DFT results

crystal, system, method, remark, result
breaking of the silicon-silicon bond in Si(SiH3)F2-SiH3 (a molecular model of silicon) by the OH⁻ ion in water, "1 M etchant, 3 more waters treated explicitly, associative channel, distinct from the lowest-lying path found", LC-ωPBE-D3(BJ)/SMD//B3LYP-D4, this method missed its lab check, Gibbs free energy barrier at 25 °C (largest rise from the reactants or any preceding minimum) 61.2 kJ/mol
P substituting for one Ni atom at a depth of 0.1 Å in Ni/Si-terminated NiSi(010), "b < a < c setting, P relaxes off-site", r2SCAN+rVV10 on rescaled rev-vdW-DF2 geometries, "the same calculation in rev-vdW-DF2 missed its lab check on pure metals; metastable, as a structure with a displaced host atom lies lower", "energy to replace one nickel atom with phosphorus, referred to gaseous PH3 less 3/2 H2 and to ferromagnetic solid nickel 0.05 eV; impurity segregation energy, E(this site) − E(same site type 5.0 Å deep) -2.97 eV"
dissociation of adsorbed CCHCHCHCC into adsorbed CCHCCHCC and H on Ru(10-15), -, harmonic transition-state theory on rev-vdW-DF2, "this method missed its lab check on barriers; the barrier may be far too high, as the path may not begin at the reactant's lowest pose", "lg(k_fwd/s⁻¹) at 200 °C -0.7; lg(k_fwd/s⁻¹) at 300 °C 1.8; lg(k_fwd/s⁻¹) at 400 °C 3.5; log10 of the reverse rate constant in s⁻¹ at 300 °C, per site at unit coverages 4.6"
"O atom transfer from adsorbed WO2 to the Si-terminated (112) surface of tetragonal WSi2, leaving WO*", -, harmonic transition-state theory on optB88-vdW//rev-vdW-DF2, the same calculation in rev-vdW-DF2 missed its lab check on barriers, log10 of the fraction of gas-phase collisions with the surface that lead to reaction at 300 °C 0.0
"AlMe2Cl adsorbed on hydroxylated α-Al2O3(0001), with 5.1 terminal OH and 5.1 bridging OH per nm²", 0.73 intact molecules per nm², ωB97M-V//r2SCAN+rVV10, "not checked against measurements; counts from the monomer, though the vapour can be largely dimers", "adsorption energy, defined as E(adsorbate/surface) − E(surface) − E(free adsorbate) -1.85 eV"
gaseous guan, "name: the neutral radical of the N,N'-diisopropyl-2-dimethylamidoguanidinato ligand", ωB97M-V//ωB97X-D3(BJ), -, "positive-ion energy change on relaxing from the neutral's geometry (ion undergoes rearrangement) -2.82 eV; E(anion, optimized) − E(anion, neutral geometry) -0.19 eV"
"amorphous Si2N2O with 1.7 NH2, 3.4 OH and 3.4 NH per nm²", "butanethiol adsorbed, 1.18 nm² cell", ωB97M-V//r2SCAN+rVV10, not checked against measurements; one patch of a glass that a learned potential made; the slab has a lower form, "energy of molecular adsorption, with negative values meaning bound -0.73 eV"
gas-phase dissociative ionization e⁻ + Pt(CO)2(SMe2) → Pt(CO)(SMe2) + CO⁺ + 2 e⁻, -, ωB97M-V//ωB97X-D3(BJ), not checked against measurements, reaction threshold energy from thermochemistry at 0 K 15.05 eV
the gas-phase dissociative electron attachment e⁻ + Ge(CH2tBu)Cl3 → GeCl3 + CH2tBu⁻, -, B2GP-PLYP-D3(BJ)//ωB97X-D3(BJ), not checked against measurements, reaction threshold energy from thermochemistry at 0 K 3.28 eV
an isolated pair of neutral Ru and Au atoms, "lowest electronic state found, head-on collision, by centre-of-mass energy", scalar-relativistic Hartree-Fock, not checked against measurements, distance of closest approach at 1 eV 2.181 Å; distance of closest approach at 3 eV 2.018 Å; distance of closest approach at 10 eV 1.775 Å; distance of closest approach at 30 eV 1.510 Å; distance of closest approach at 100 eV 1.214 Å; distance of closest approach at 300 eV 0.974 Å
the reaction Mo(HI)NI2* → MoNI2* + HI* on Mo/N-terminated β-Mo2N(001), -, optB88-vdW//rev-vdW-DF2, "the same calculation in rev-vdW-DF2 missed its lab check; a lower path, on which other bonds change too, may exist; only an estimate, as no saddle converged", activation energy (E_a) relative to the adsorbed reactant state 0.68 eV
RuCp2 adsorbed on α-cristobalite SiO2(101) with 2.4 OSiMe3 and 2.4 OH per nm², 0.61 intact molecules per nm², RPA@PBEsol//r2SCAN+rVV10, not checked against measurements; one of several forms of this termination, "adsorption energy, defined as E(adsorbate/surface) − E(surface) − E(free adsorbate) -0.38 eV"
an O vacancy with added Cl near the interface of amorphous Al2O3 on amorphous InGaZnO4, 0.4 Å into the amorphous Al2O3 from interface 2, HSE06, one site in one model; includes a wider rearrangement of the stack; an unsure charge correction; a lower structure may be missing; not checked against measurements, "reaction energy of passivation with Cl2 as the atomic reservoir, E_F at midgap of amorphous InGaZnO4 (negative if exothermic) 1.11 eV; ΔE_pass for HCl → passivated defect + 1/2 H2, E_F at midgap of a-InGaZnO4 (negative = exothermic) 2.09 eV"
elementary step HCHO* → CH2* + O* on the Al-terminated (110) surface of γ-TiAl, -, harmonic transition-state theory on optB88-vdW//rev-vdW-DF2, the same calculation in rev-vdW-DF2 missed its lab check on barriers; a structure isn't fully relaxed, "lg(k_fwd/s⁻¹) at 200 °C 7.9; lg(k_fwd/s⁻¹) at 300 °C 8.9; lg(k_fwd/s⁻¹) at 400 °C 9.7; log10 of the reverse rate constant in s⁻¹ at 300 °C, per site at unit coverages -7.4; log10 of the fraction of gas-phase collisions with the surface that lead to reaction at 300 °C 0.0"
"AlF3 + SiF2 → Al(SiF3)F2 (insertion, gas phase)", -, ωB97X-D3(BJ), -, q_Hirshfeld(Al) in the product 0.67 e; q_Hirshfeld(Si) in the product 0.46 e
isolated neutral C–Sb atom pair, "energies in the center-of-mass system, classical scattering by the repulsive branch of the lowest state identified", scalar-relativistic PBE0, not checked against measurements, MTCS at 100 eV 2.87 Å²; MTCS at 300 eV 1.62 Å²; MTCS at 1000 eV 0.775 Å²; MTCS at 3000 eV 0.335 Å²